crystal, symmetry, system, theory, remark, result
SiO₂ on the polar planes of SiC (4H polytype), -, O atom (bonded to 1 Si at 1.59 Å and 1 Sb at 1.94 Å with an angle of 142°; bonded to the added Sb; 4.8 Å into the amorphous SiO2 from the interface at the Si face (0001) of 4H-SiC) at a Si dangling bond (backed by three O) with Sb in place of the Si (charge 0; 4.8 Å into the amorphous SiO2 from the interface at the Si face (0001) of 4H-SiC) in a stack, HSE06 ΔSCF, atoms' shifts narrowly missed their lab check; one small model of the interface, core-level O 1s binding-energy shift (relative to the same atom without the defect) -0.95 eV
a-HfO₂/a-SiO₂ stack, -, Hf atom (bonded to 5 O at 1.95 to 2.16 Å and 1 H at 2.04 Å; bonded to the added H; 0.6 Å into the amorphous HfO2 from the interface) at an O vacancy with added H (charge -1; 1.5 Å into the amorphous HfO2 from the interface) in a stack, r2SCAN ΔSCF on HSE06 geometries, atoms' shifts narrowly missed their lab check; one small model of the interface; the frozen core made Hf's shifts 21% too large in test molecules, core-level Hf 4f binding-energy shift (relative to the same atom without the defect) -0.21 eV
gaseous Hf(SiH3)(OMe)3, -, name: trimethoxo(silyl)hafnium, binary-encounter-Bethe (BEB) theory on G0W0 levels//ωB97X-D3(BJ), not checked against measurements, total electron-impact ionization cross section at 10 eV 0.337 Å²; total electron-impact ionization cross section at 12 eV 1.43 Å²; total electron-impact ionization cross section at 15 eV 4.17 Å²; total electron-impact ionization cross section at 20 eV 9.49 Å²; total electron-impact ionization cross section at 30 eV 16.9 Å²; total electron-impact ionization cross section at 50 eV 22.8 Å²
(2×1) Si(100) with one hydrogen atom chemisorbed on each atom of the surface dimers, -, "etch step (*Si)2(*SiH)SiF + HF(g) + H2O(g) → (*Si)(*SiH)SiF2 + *SiH + H2O(g) (HF breaking the Si-Si back bond, with H2O as the proton's relay; doped with As; As in place of a subsurface Si, two bonds from the site), 1.18 nm² surface cell", r2SCAN+rVV10, "a state is metallic, and so sensitive to the k-mesh; for very heavy doping, and the dopant's effect is uncertain by about 0.1 eV", length of the new Si-F bond in the product 1.60 Å; length of the new Si-H bond in the product 1.49 Å
VSi₂ (vanadium disilicide), "P6₂22, hexagonal", "isolated [21̄1̄0] nanowire with a diameter of 1.17 nm, made, 39 atoms/cell, cell formula V₁₃Si₂₆", RPBE on rescaled r2SCAN geometries, not checked against measurements; partly reconstructed from the ideal cut, excess energy over the bulk crystal (0 K) 0.537 eV/atom; excess energy per nominal surface area (0 K) 1.97 J/m²
a-InGaZnO₄ (6.9 OH/nm²), -, "surface Zn atom (bonded to 4 O; 2.6 Å below the adsorbate-free surface's top heavy atom) beside intact adsorbed HF, surface coverage 0.86 nm⁻²", PBEsol ΔSCF on r2SCAN+rVV10 geometries, "its lab check passed, but had no case like this; one small patch, and a learned potential made the glass; the surface is metastable, as it has a lower form; at best metastable, as a reacted form is lower; a bond of the surface opens", core-level Zn 2p3/2 binding-energy shift (relative to the substrate's own line) 0.19 eV
4H-silicon carbide, "P6₃mc, hexagonal", "(Ti_Si–Cᵢ) defect complex, 4H polytype, charge +1, spin 1/2, on the quasi-cubic site of Si, about Cs symmetry, nucleus: Ti with 6 C at 1.98 to 2.59 Å, part of the defect, 2.31 Å from the atom with the most spin", r2SCAN on HSE06 geometries, "transition-metal guests' couplings missed their lab check; this charge is never the stable one; much of the isotropic part may be the PAW potential's error; the orbital term is left out, and may be large; in a test radical the isotropic part was over 25% off the all-electron value", isotropic ⁴⁷Ti hyperfine coupling a 11.2 MHz
non-crystalline In-Ga oxide of metal composition In:Ga = 1:1, -, "O atom (bonded to 2 In and 1 Ga; 2.66 Å from the defect) at an O vacancy with one H 2.5 Å away (charge -1; as H on metal; the missing O was bonded to 3 In; the metals nearest to the vacant site are In at 1.6 Å, In at 1.9 Å, In at 2.2 Å, Ga at 3.2 Å and In at 3.5 Å)", HSE06 on r2SCAN geometries, "such values missed their lab check; a learned potential made the glass; metals trap two of the electrons, and in HSE06 such forms are almost never as stable as charge +1", quadrupole coupling C_Q of ¹⁷O 5.53 MHz
HfO2, Pca21, "C on O's site next to Sr on Hf's site, charge +1, at a 3-fold site of O, C1 symmetry, local vibrational mode: the highest of 2", PBEsol at r2SCAN's lattice, "its lab check passed, but had no case like this", harmonic wavenumber 1072 cm-1
bare TiO₂ anatase (101) surface, -, "F atom (bonded to C; one of 7 alike) of intact adsorbed octafluorocyclobutane, surface coverage 0.86 nm⁻²", r2SCAN ΔSCF on r2SCAN+rVV10 geometries, not checked against measurements, core-level F 1s binding-energy shift (relative to F bonded to C in gaseous C4F8) -0.51 eV; initial-state part of the F 1s shift (relative to F bonded to C in gaseous C4F8) 0.23 eV; final-state (screening) part of the F 1s shift (relative to F bonded to C in gaseous C4F8) -0.74 eV
amorphous In-Ga-Zn oxide (In:Ga:Zn = 1:2:1), -, "O atom (neighbours Zn at 1.88 Å (which has 4 O), Zn at 1.96 Å (3 O), Ga at 1.98 Å (6 O), Zn at 2.09 Å (4 O); 2.62 Å from the defect) at interstitial H (charge -1; as H on metal; nearest metals Zn at 1.6 Å, Zn at 1.8 Å, Zn at 2.9 Å, In at 3.3 Å and Ga at 3.5 Å)", HSE06 ΔSCF on r2SCAN geometries, "not checked against measurements; a learned potential made the glass; usually not the lowest form at this charge; includes a lasting rearrangement of the glass; without the cell's charged background, about 0.2 eV higher per unit of positive charge", core-level O 1s binding-energy shift (relative to its element's mean in the defect-free film) -0.25 eV
carbon-depositing step CHCHCCHC* → CHCHCCH* + C* on the (100) face of rhodium, -, -, harmonic transition-state theory on optB88-vdW//rev-vdW-DF2, the same calculation in rev-vdW-DF2 missed its lab check on barriers, "log10 of the forward rate constant in s⁻¹ (200 °C) 1.9; log10 of the forward rate constant in s⁻¹ (300 °C) 3.9; log10 of the forward rate constant in s⁻¹ (400 °C) 5.3; log10 of the backward rate constant in s⁻¹ (300 °C, per site at unit coverages) -3.8"
amorphous Ga-Zn oxide (Ga:Zn = 1:5), -, "O atom (bonded to 1 Ga and 2 Zn at 1.79 to 1.90 Å), defect-free, quenched sample 4", HSE06 on r2SCAN geometries, such values missed their lab check; a learned potential made the glass, quadrupole coupling C_Q of ¹⁷O 5.26 MHz
Pd substituting for one Ta atom at a depth of 2.2 Å in Ta(110), -, -, rev-vdW-DF2, this method missed its lab check on pure metals, "substitution energy (Pd taken from solid Pd, Ta returned to solid Ta) -0.27 eV; segregation energy (from the like site 4.6 Å deep, negative if this site is favored) 0.55 eV"
gas-phase ligand exchange PtH2(CH3)Cp + AlH3 → PtH3Cp + AlH2(CH3), -, -, CCSD(T)//ωB97X-D3(BJ), "not checked against measurements; one step's saddle wasn't found in DFT; its basis overbinds saddles with such heavy atoms, so the barrier is probably too low", "transition-state enthalpy at 298 K (relative to the separated reactants, singlet path, step 1 of 2) 36.8 kJ/mol"
bare GaAs(110), -, "surface Ga atom (bonded to 3 As, and to Cl of the adsorbate; 0.4 Å below the adsorbate-free surface's top heavy atom; one of 2 alike) beside intact adsorbed TiCl4, coverage 0.74 per nm²", r2SCAN on r2SCAN+rVV10 geometries, -, "Bader charge of Ga (ground state) 0.83 e; Bader charge of Ga (with the core hole, counting its charge) 0.79 e"